Calculated properties

The band of the Ge-N stretch of N bonded to two C and Ge (mixed with the skeletal bend at N bonded to two C and Ge; the higher in wavenumber of 2 such; one mode per cell) at the reacting site after the step Ge-H* + Hf(NEtMe)4 → Ge-NEtMe* + HfH(NEtMe)3 on Ge(100)-(2×1), with one H on each dimer atom (1.3 nm² cell) was studied in PBEsol (remark: the product may have lower forms), where its vibrational frequency in the harmonic approximation equals 594 cm⁻¹.

Si₂H₆ on F-precovered Ir(211) (12.8 F/nm²) (simulation cell of 1.09 nm² in the surface plane) was studied in RPBE//rev-vdW-DF2 (remark: the same calculation in rev-vdW-DF2 missed its lab check on clean surfaces; the layer rearranges into a higher form than its reference, and a lower one may exist; a pose with a barely broken bond is lower; an adsorbed state may be short-lived; it may split as it lands), where its energy of adsorption (negative = exothermic) equals 0.77 eV.